First-principles data

Task: estimate the PBEsol + Landauer transport result for Ta at the fcc Cu Σ13(510)[001] STGB (solute in place of Cu, solute density per area 1.02 nm⁻²) (remark: the same calculation in r2SCAN missed its lab check on pure metals' clean boundaries; may not be converged).
Answer: solute-induced increase in specific grain boundary resistance 0.176 fΩ m², RA 0.288 fΩ m², mean electron reflectivity 24.6 % and Landauer G/A 0.8539 ×10¹⁵ S/m²

Task: estimate the r2SCAN + Landauer transport result for Sc at the Σ5 (310)[001] symmetric tilt grain boundary in bcc Mo (substituting for Mo, 6.37 solute atoms per nm²) (remark: this method missed its lab check on pure metals' clean boundaries; may not be converged).
Answer: solute-induced increase in specific grain boundary resistance 0.989 fΩ m², RA 1.66 fΩ m², mean electron reflectivity 67.1 % and Landauer G/A 0.4047 ×10¹⁵ S/m²

Task: estimate the LAK + Landauer transport result for W substituting for Ni at the Σ5 (210)[001] symmetric tilt grain boundary in CsCl-type NiAl (5.45 solute atoms per nm²) (remark: the same calculation in r2SCAN missed its lab check on pure metals' clean boundaries; the solute changed the boundary's structure; may not be converged).
Answer: solute-induced increase in specific grain boundary resistance 0.961 fΩ m², RA 1.81 fΩ m², mean electron reflectivity 64.8 % and Landauer G/A 0.3573 ×10¹⁵ S/m²

Q: What does r2SCAN + Landauer transport give for Sn at the Σ5 (310)[001] symmetric tilt grain boundary in fcc Ir (substituting for Ir, 1.07 solute atoms per nm²) (remark: this method missed its lab check on pure metals' clean boundaries; may not be converged)?
A: The solute-induced increase in specific grain boundary resistance is 0.011 fΩ m², the RA is 0.800 fΩ m², the mean electron reflectivity is 62.1 % and the Landauer G/A is 0.7756 ×10¹⁵ S/m².

Task: estimate the PBEsol with spin–orbit coupling + Landauer transport result for the Zn-doped Σ5 (210)[001] symmetric tilt grain boundary in bcc W (solute in place of W, solute density per area 1.11 nm⁻²) (remark: the same calculation in r2SCAN missed its lab check on pure metals' clean boundaries; may not be converged).
Answer: solute-induced increase in specific grain boundary resistance 0.040 fΩ m², RA 1.63 fΩ m², mean electron reflectivity 56.4 % and Landauer G/A 0.3454 ×10¹⁵ S/m²

Q: What does LAK + Landauer transport give for Mo on the Al site at the Σ5 (310)[001] symmetric tilt grain boundary of L1_2 Al₃Sc (areal solute density 0.95 atoms/nm²) (remark: the same calculation in r2SCAN missed its lab check on pure metals' clean boundaries; may not be converged)?
A: The solute-induced increase in specific grain boundary resistance is 0.11 fΩ m², the RA is 1.92 fΩ m², the mean electron reflectivity is 52.6 % and the Landauer G/A is 0.2735 ×10¹⁵ S/m².

Q: What does r2SCAN + Landauer transport give for Mn at the (20-21)[1-210] symmetric tilt grain boundary in hcp Ru (solute in place of Ru, solute density per area 1.39 nm⁻²) (remark: this method missed its lab check on pure metals' clean boundaries; what a magnetic solute adds depends strongly on the functional; may not be converged)?
A: The solute-induced increase in specific grain boundary resistance is 0.077 fΩ m², the RA is 0.544 fΩ m², the mean electron reflectivity is 45.0 % and the Landauer G/A is 0.8267 ×10¹⁵ S/m².

Task: estimate the r2SCAN + Landauer transport result for Al substituting for Co at the Σ9 (221)[1-10] symmetric tilt grain boundary of fluorite CoSi₂ (areal solute density 2.36 atoms/nm²) (remark: this method missed its lab check on pure metals' clean boundaries; may not be converged).
Answer: solute-induced increase in specific grain boundary resistance 0 fΩ m², RA 1.98 fΩ m², mean electron reflectivity 61.6 % and Landauer G/A 0.3114 ×10¹⁵ S/m²

Q: What does LAK + Landauer transport give for Mg substituting for Ti at the (131) twin boundary in C54 TiSi2 (1.37 solute atoms per nm², with a the shortest axis and c the longest) (remark: the same calculation in r2SCAN missed its lab check on pure metals' clean boundaries; may not be converged)?
A: The solute-induced increase in specific grain boundary resistance is 0.030 fΩ m², the RA is 1.94 fΩ m², the mean electron reflectivity is 54.9 % and the Landauer G/A is 0.2834 ×10¹⁵ S/m².

Task: estimate the LAK + Landauer transport result for the O-doped Σ5 (001) twist grain boundary of fcc Rh (solute in interstitial positions, 1.38 per nm² of boundary area) (remark: the same calculation in r2SCAN missed its lab check on pure metals' clean boundaries; may not be converged).
Answer: solute-induced increase in specific grain boundary resistance 0.011 fΩ m², RA 0.386 fΩ m², mean electron reflectivity 48.1 % and Landauer G/A 1.245 ×10¹⁵ S/m²

Q: What does LAK + Landauer transport give for tungsten substituted on the Cu sublattice at the symmetric (112)[1-10] tilt grain boundary in θ-CuAl₂ (areal solute density 1.21 atoms/nm²) (remark: the same calculation in r2SCAN missed its lab check on pure metals' clean boundaries; may include another fault beside the boundary; a lower structure may exist; may not be converged)?
A: The solute-induced increase in specific grain boundary resistance is 0.327 fΩ m², the RA is 0.939 fΩ m², the mean electron reflectivity is 47.8 % and the Landauer G/A is 0.5088 ×10¹⁵ S/m².

Q: What does PBEsol + Landauer transport give for hydrogen at a coherent Σ3 (111)[1-10] twin boundary in face-centered cubic aluminum (solute in interstitial positions, 1.21 per nm² of boundary area) (remark: the same calculation in r2SCAN missed its lab check on pure metals' clean boundaries; the solute hardly binds there; the solute's site lies off the boundary plane; may not be converged; the boundary changed form in its last relaxation)?
A: The solute-induced increase in specific grain boundary resistance is 0.028 fΩ m², the RA is 0.160 fΩ m², the mean electron reflectivity is 19.1 % and the Landauer G/A is 1.191 ×10¹⁵ S/m².

Q: What does r2SCAN + Landauer transport give for Mg substituting for Ru at the Σ3 (111)[1-10] symmetric tilt grain boundary in CsCl-type RuAl (3.24 solute atoms per nm²) (remark: this method missed its lab check on pure metals' clean boundaries; may not be converged)?
A: The solute-induced increase in specific grain boundary resistance is 0.59 fΩ m², the RA is 2.10 fΩ m², the mean electron reflectivity is 74.4 % and the Landauer G/A is 0.3550 ×10¹⁵ S/m².

Task: estimate the r2SCAN + Landauer transport result for Mo on the Si site at the (101) twin boundary in MnP-type NiSi (areal solute density 0.99 atoms/nm²) (remark: this method missed its lab check on pure metals' clean boundaries; a lower structure may exist; may not be converged).
Answer: solute-induced increase in specific grain boundary resistance 0.24 fΩ m², RA 1.92 fΩ m², mean electron reflectivity 54.4 % and Landauer G/A 0.2841 ×10¹⁵ S/m²